## ordered CsPbBr₀.₂₅Cl₂.₇₅ in Pm
PBEsol results
crystal density: 4.647 g/cm^3
mean NN distance: 2.946 Å
lattice constant a: 9.190 Å
lattice constant b: 4.426 Å
lattice parameter c: 16.08 Å
conventional unit-cell parameter β: 90.13 deg